Computed values

DFT-PBEsol predicts that Cs2InCl5 in P4/mmm (+1% uniaxial strain along [100]) (remark: doubtful) has a hole conductivity effective mass (directional harmonic mean) of 1.615 m₀.
TASK predicts that CH3F in P21/c (remark: doubtful) has a hole conductivity effective mass (directional harmonic mean) of 3.193 m₀.
DFT-r2SCAN predicts that ordered Sc0.5Al0.5N in C2/m (at the lattice parameters of GaAlN2) has a hole conductivity effective mass (directional harmonic mean) of 0.431 m₀.
DFT (LDA) gives Al4CO4 in Cmc21 (remark: doubtful) a hole conductivity effective mass (directional harmonic mean) of 5.151 m₀.
HSE06+D3 predicts that C4H10NO5Re in Pca21 (under an applied pressure of 2 GPa) (remark: doubtful) has a hole conductivity effective mass (directional harmonic mean) of 7.619 m₀.
DFT-PBEsol gives Ba2BiO6Ru in Fm-3m (remark: not the ground state; doubtful: the gap is so narrow that the bands may be inverted) a hole conductivity effective mass (directional harmonic mean) of 0.210 m₀.
DFT (LDA) predicts that β-Li3N in P63/mmc (under +4.5% shear between [11-20] and [1-100]) has a hole conductivity effective mass (directional harmonic mean) of 1.079 m₀, a ΔE vs. the undeformed cell of 2.437 meV atom⁻¹ and a shearing stress of 2.102 GPa.
vdW-DF-cx predicts that RbLiMoO4 in P31c has a hole conductivity effective mass (directional harmonic mean) of 3.617 m₀.
DFT-r2SCAN predicts that MgLaLuO4 in Aem2 (at 4 GPa) (remark: doubtful) has a hole conductivity effective mass (directional harmonic mean) of 1.825 m₀.
rVV10 predicts that C30H12O4 in P-1 (under an applied pressure of 8 GPa) has a hole conductivity effective mass (directional harmonic mean) of 0.924 m₀.
DFT-r2SCAN predicts that Cd2O8Zr3 in C2/m (ε_biax = +0.5% in the (010) plane) (remark: doubtful) has a hole conductivity effective mass (directional harmonic mean) of 1.831 m₀.
DFT-r2SCAN gives AgCdCuSe2SiTe2 in Aem2 a hole conductivity effective mass (directional harmonic mean) of 0.332 m₀ and a total-energy difference E − E(ordered C2) of 5.931 meV atom⁻¹.
DFT-PBEsol predicts that ZnSiPAs in Cc has a hole conductivity effective mass (directional harmonic mean) of 0.209 m₀, a GH of 49.53 GPa, a VRH Young's modulus of 124.1 GPa, a VRH Poisson's ratio of 0.253 and an isotropic aggregate VP of 6.016 km/s.
r²SCAN+D3(BJ) predicts that Sc2Si4O11 in P-1 (+1.6% uniaxial strain along [100], other dimensions held) (remark: doubtful) has a hole conductivity effective mass (directional harmonic mean) of 5.683 m₀.
HSE06+D3(BJ) predicts that C10H8I2N2Pt in C2/c (remark: doubtful) has a hole conductivity effective mass (directional harmonic mean) of 2.869 m₀.
HSE06+D3(BJ) predicts that C14H10Ga2Cl4O4 in P-1 (remark: doubtful) has a hole conductivity effective mass (directional harmonic mean) of 7.826 m₀.
DFT (LDA) predicts that fcc Xe has a hole conductivity effective mass (directional harmonic mean) of 1.007 m₀.
DFT-PBEsol gives CsNa2Sb in R-3m a hole conductivity effective mass (directional harmonic mean) of 0.206 m₀, a GH of 9.09 GPa, a VRH Young's modulus of 21.30 GPa, a c11 of 42.17 GPa and a c12 of 9.84 GPa.
DFT-PBEsol gives Ba2Ge6MgN6O6 in R-3 a hole conductivity effective mass (directional harmonic mean) of 2.035 m₀.
DFT-PBEsol gives C3Si2Ti in Cmc21 a hole conductivity effective mass (directional harmonic mean) of 1.036 m₀.
DFT-HSE06 gives ordered GaSi0.5Ge0.5O3 in P31m (remark: doubtful) a hole conductivity effective mass (directional harmonic mean) of 0.946 m₀.
rVV10 predicts that C16H4F6N2S2 in P-1 (remark: doubtful) has a hole conductivity effective mass (directional harmonic mean) of 5.980 m₀.
r²SCAN+D3(BJ) gives C8H8I4 in P21/c a hole conductivity effective mass (directional harmonic mean) of 1.260 m₀.
optB88-vdW gives YSc2InN4 in Cm a hole conductivity effective mass (directional harmonic mean) of 0.614 m₀.